{"compound": "Fe4PtNi3", "space_group": "R3m", "system": "(11-20) surface, 5.1 Å film", "method": "GGA-PBEsol", "work function [eV]": 4.54}
{"compound": "ZnAl₂Se₄", "space_group": "P4̄2m, No. 111", "method": "r²SCAN", "lattice constant a [Å]": 5.450, "lattice constant c [Å]": 5.638}
{"compound": "Zr₄AlGe₇", "space_group": "C2, No. 5", "system": "neutral germanium vacancy (V_Ge) (site 1 of 5), 48-atom cell, from the pure elements", "method": "GAM", "remark": "doubtful: it includes the strain energy of another functional's geometry", "defect formation energy [eV]": 3.35}
{"compound": "Sc₄In₃AlN₈", "space_group": "Pm, No. 6", "method": "B3PW91", "calculated widest gap near the Fermi level [eV]": 2.636, "calculated gap between filled and empty levels [eV]": 2.636}